Simulation summary

HfZrSe<sub>3</sub>Te [Pm, monoclinic] was studied in PBE+D3(BJ), where its volume per atom equals 26 Å³/atom.